Calculated properties

According to LDA, monoclinic Ni$_{7}$PtGeSi$_{3}$ (Pm, no. 6) (remark: doubtful: the cell and its end members may not have kept one structure) has an energy of mixing from Ni8GeSi3 and Pt8GeSi3 in the Pm structure of 9.693 meV/atom.